At the r2SCAN+SOC level, AlMo4 in I4/m shows a density of states within about 0.2 eV of the Fermi level of 0.534 states/eV per atom. At the MACE-MPA-0 (machine-learned potential) level, Zr4ZnC2Sb in P-6m2 shows a lowest optical phonon at the zone centre (negative if imaginary) of 60.50 cm⁻¹.